Calculated properties

Formula	Symmetry	Case	Method	Remark	Result
Ca2 Nb1 O6 Sc1	P4/mmm	-	r2SCAN meta-GGA	doubtful	directional harmonic mean hole mass ⟨1/mh*⟩⁻¹ 1.383 m_e
Ag1 F1 Ra1 S1	P4/nmm	-	TASK	-	directional harmonic mean hole mass ⟨1/mh*⟩⁻¹ 1.026 m_e
C10H16N2S2	P-1	P = 1 GPa	vdW-DF2	-	directional harmonic mean hole mass ⟨1/mh*⟩⁻¹ 1.569 m_e
Hf1 K2 Li2 S4	C2/m	+2.25% [010]/[001] shear strain	HSE06 hybrid DFT	doubtful	directional harmonic mean hole mass ⟨1/mh*⟩⁻¹ 0.721 m_e
As1 C2 Cl4 N3	Cmcm	-	r2SCAN meta-GGA	doubtful	directional harmonic mean hole mass ⟨1/mh*⟩⁻¹ 1.927 m_e
In2 Se5	Cc	-2% uniaxial deformation along [100]	r²SCAN+D3(BJ)	-	directional harmonic mean hole mass ⟨1/mh*⟩⁻¹ 1.148 m_e; E_strain 1.848 meV atom⁻¹; tension-positive uniaxial stress -1.048 GPa
Ge2 N3 P1	P21	-	r2SCAN meta-GGA	-	directional harmonic mean hole mass ⟨1/mh*⟩⁻¹ 0.565 m_e; 50th-percentile optical transition energy 4.921 eV
Ca3 O7 Ti2	Imm2	-	DFT-LDA	-	directional harmonic mean hole mass ⟨1/mh*⟩⁻¹ 1.394 m_e
thallium(I) oxide	R-3m	-0.75% uniaxial deformation along [11-20]	DFT-LDA	doubtful: the gap is so narrow that the bands may be inverted	directional harmonic mean hole mass ⟨1/mh*⟩⁻¹ 0.304 m_e
yttrium orthoaluminate	Pnma	+3% (100) biaxial strain	LMBJ	doubtful	directional harmonic mean hole mass ⟨1/mh*⟩⁻¹ 1.211 m_e
Ba1 Cs2 Pb2 Te4	C2/m	+3.6% [001]/[010] shear strain	DFT (PBEsol)	-	directional harmonic mean hole mass ⟨1/mh*⟩⁻¹ 0.979 m_e; E_strain 1.144 meV atom⁻¹; shear stress 0.243 GPa
KMg2F5	Immm	-	DFT (PBEsol)	doubtful	directional harmonic mean hole mass ⟨1/mh*⟩⁻¹ 3.407 m_e